Compound & Space group & Case & Method & Remark & Result \\
\hline
rhombohedral barium platinum gallium germanide (Ba₂Pt₆GaGe) & R3̄m & Rb dopant on a Ba site (Rb_Ba), 1 in 6 & r2SCAN & - & substitution energy E_sub 2.0 eV \\
CaNbRh2 & P4/mmm & (110) surface, 8.9 Å film & rVV10 & - & surface energy 1.5 J m⁻² \\
trigonal intermetallic CaPtSn & P31m & - & r2SCAN+SOC & - & DOS within ~0.4 eV of E_F 0.434 states/eV per atom \\
orthorhombic intermetallic AgCu₂Al(100) & Pmmn & 12.9 Å film & r2SCAN+SOC & - & surface energy 1.3 J m⁻² \\
Ti2CrRh & P4/mmm & (110) surface, 6.4 Å film & r2SCAN & - & DOS within ~0.2 eV of E_F 0.774 states/eV per atom; spin polarization near the Fermi level -51.21 %; maximum local spin moment 3.151 μB \\
monoclinic potassium cadmium nitride (K₂CdN₁₂) & C2/m & neutral missing N atom (v_N) (site 4 of 6), 45-atom cell & WC & - & calculated largest eigenvalue gap in the neighborhood of the Fermi level 2.409 eV; calculated gap between the highest occupied and lowest unoccupied levels 0.377 eV \\
tetragonal potassium lithium zinc telluride (KLiZnTe₂) & I4̄m2 & neutral missing K atom (v_K), 25-atom cell, from the pure elements & r2SCAN+D3(BJ) & - & defect formation energy 3.3 eV \\
orthorhombic intermetallic Mg₅AuZn₂ & Fmmm & neutral missing Mg atom (v_Mg) (6-fold site), 32-atom cell, from the pure elements & PBEsol & - & defect formation energy 0.8 eV \\
monoclinic Eu₂SiS₄ & P2₁/m & Lu dopant on a Eu site (Lu_Eu) (site 2 of 2), 12.5% Lu & r2SCANh & doubtful & total spin moment per cell 49 μB; maximum local spin moment 6.613 μB \\
trigonal intermetallic Y₂Pd₆In & P3̄m1 & - & r2SCAN & - & stiffness matrix element C33 146.2 GPa; stiffness matrix element C44 8.82 GPa; Poisson's ratio (Hill) 0.419 \\
tetragonal Cd₂Hg₂SeTe₃ & P4̄m2 & Al dopant on a Hg site (Al_Hg), 12.5% Al & PBEsol & - & calculated gap between the highest occupied and lowest unoccupied levels 0.000 eV \\
monoclinic calcium bismuth oxide (CaBiO₃) & P2₁/c & (010)-oriented surface, 6.0 Å film & HSE06 & - & average nearest-neighbor distance ⟨d_NN⟩ 2.100 angstrom; extent of the slab's atomic coordinates along the surface normal 5.158 angstrom; shortest interatomic distance 1.990 angstrom \\
Cu4SnSb & F-43m & Mg substituting for Sn, 1 in 4 & r2SCAN & - & DOS within ~0.4 eV of E_F 0.314 states/eV per atom \\
η-AuSn₄(100) & Ccce & 13.1 Å film & PET-MAD-S 1.6 (machine-learned potential) & - & surface energy 0.5 J m⁻² \\
CaMgSb & I4/mmm & (100) surface, 4.4 Å film & r2SCAN & - & surface energy 0.8 J m⁻² \\
orthorhombic BaPtGaSnGe & Aem2 & - & HSE06 & - & calculated bandgap energy 0.0 eV \\
Zr2Ti3Ge4 & P21/c & - & r2SCAN & - & lattice parameter along the a axis 6.948 angstrom; b-axis lattice constant 6.932 angstrom; lattice parameter c 6.777 angstrom; density 6.669 g/cm³; average nearest-neighbor distance ⟨d_NN⟩ 2.599 angstrom; lattice angle β of the conventional cell 109.8 degrees \\
monoclinic barium scandium gold sulfide (BaScAuS₃) & P2₁/m & (010)-oriented surface, 5.9 Å film & HISS & - & calculated bandgap energy 2.5 eV \\
monoclinic ZrTi₃S₄Se₄ & Cm & - & optB86b-vdW & doubtful: it includes the strain energy of another functional's geometry & formation enthalpy -1.4 eV atom⁻¹ \\
antifluorite Li₂O & - & Pd dopant on a Li site (Pd_Li), 1 in 32 & PBEsol & - & total spin moment per cell 1 μB; maximum local spin moment 0.565 μB \\
Sc3RhAl3Si2 & P-62m & (10-10) surface, 5.7 Å film & HSE06 & - & calculated bandgap energy 0.0 eV \\
intermetallic TiV₆Mo₅ & - & slab cut parallel to the (010) plane, about 13 Å thick ({110} on the underlying cubic axes), with W for the outermost V & PBEsol & - & DOS within ~0.2 eV of E_F 0.901 states/eV per atom \\
orthorhombic intermetallic SrCu & Pnma & - & HSE06 & - & DOS within ~0.4 eV of E_F 0.483 states/eV per atom \\
scheelite-type BaWO4 & I41/a & neutral F interstitial, 24-atom cell & LDA & - & total spin moment per cell 1 μB; maximum local spin moment 0.560 μB \\